Simulation summary

Formula	System	Theory	Remark	Result
elementary step *RuO(Me-amd) → *Ru(Me-amd) + *O over Ru(10-15)	Me-amd: N,N'-dimethylacetamidinate	rev-vdW-DF2	this method missed its lab check	activation barrier from the adsorbed reactant 0.59 eV
the reaction CH2NCH* → CH2NC* + H* on Ni/Si-terminated NiSi(111)	-	rev-vdW-DF2	this method missed its lab check	activation barrier from the adsorbed reactant 1.09 eV
the reaction SiH2OC(CH3)(CHC(CH3)(O))* → acac* + SiH2* on Rh(211)	acac: acetylacetonate	RPBE//rev-vdW-DF2	the barrier may be too low, as DFT didn't follow the whole path	activation barrier from the adsorbed reactant 0.59 eV
reaction Mo(N(CH3)2)* → Mo* + N(CH3)2* on Si-terminated hexagonal MoSi2(10-11)	-	rev-vdW-DF2	this method missed its lab check; the saddle has no imaginary mode on a rigid slab	activation barrier from the adsorbed reactant 0.83 eV
dissociation of adsorbed CH₃CH₂CHC into adsorbed CH₃CHCHC and H on the Al/Ni-terminated NiAl(110) surface	-	rev-vdW-DF2	this method missed its lab check	activation barrier from the adsorbed reactant 1.07 eV
reaction Ir(MeCp)(chd)* → Ir(chd)* + (MeCp)* on Ir(111)	chd: 1,3-cyclohexadiene	RPBE//rev-vdW-DF2	the path may rise further; only an estimate, as no saddle converged; the reactant is unbound in this method, so this means little	activation barrier from the adsorbed reactant 1.01 eV
reaction Al(N(CH3)2)3* → Al(N(CH3)2)2* + N(CH3)2* on Al-terminated RuAl(100)	-	r²SCAN+rVV10//rev-vdW-DF2	the same calculation in rev-vdW-DF2 missed its lab check	activation barrier from the adsorbed reactant 0.93 eV; energy of the transition state relative to the gas-phase reactant -2.19 eV
elementary step SiClCH₃* + * → CH₃* + SiCl* on Mo(110)	-	optB88-vdW//rev-vdW-DF2	the same calculation in rev-vdW-DF2 missed its lab check	activation barrier from the adsorbed reactant 0.44 eV
the reaction Ti(HCl)NCl3* → TiNCl3* + HCl* on N/Ti-terminated TiN(100)	-	optB88-vdW//rev-vdW-DF2	the same calculation in rev-vdW-DF2 missed its lab check; freeing the products takes more than this barrier; only an estimate, as no saddle converged; a reactant or product has no intact minimum	activation barrier from the adsorbed reactant 0.21 eV
scission of AlFI₂* into AlI₂* and F* on γ-TiAl(110) terminated by Al	-	rev-vdW-DF2	this method missed its lab check	activation barrier from the adsorbed reactant 0.52 eV; energy of the transition state relative to the gas-phase reactant -1.84 eV
elementary step SiHCl₃* + * → SiCl₃* + H* on NbSi₂(10-12) with Si termination	-	rev-vdW-DF2	this method missed its lab check; the saddle is mainly another motion than the bond's breaking	activation barrier from the adsorbed reactant 0.14 eV; energy of the transition state relative to the gas-phase reactant -0.26 eV
H loss from SiH₃* to give SiH₂* and H* on Si-terminated C49-TiSi₂(021) (a axis shortest, b axis longest)	-	RPBE//rev-vdW-DF2	-	activation barrier from the adsorbed reactant 0.59 eV